Computed values

Calculations on Sn4In6Pd5AgCu8 (Pm) with r²SCAN (remark: doubtful: the cell and its end members may not have kept one structure) yield an energy of mixing from Cu4Ag3In3Sn2 and Cu4Pd3In3Sn2 in the R3m structure of -2.823 meV/atom.
Calculations on Sn2In3PdAg2Cu4 (Pm) with GGA-PBEsol (remark: doubtful: a label or description may not fit the structure that was computed) yield an energy of mixing from Cu4Ag3In3Sn2 and Cu4Pd3In3Sn2 in the R3m structure of -1.321 meV/atom.